DFT-PBE predicts that KMg<sub>3</sub>ZnAsO<sub>3</sub> (space group Amm2) (remark: doubtful: the cell and its end members may not have kept one structure) has an excess enthalpy over a mechanical mixture of P-6m2 KZn<sub>4</sub>AsO<sub>3</sub> and P-6m2 KMg<sub>4</sub>AsO<sub>3</sub> of -23.44 meV/atom.